Simulation summary

unimolecular gas-phase decomposition of W(CO)3(N2) to W(CO)3 + N2 by ωB97M-V//ωB97X-D3(BJ) (remark: not checked against measurements) -> bond dissociation energy at 0 K 0.95 eV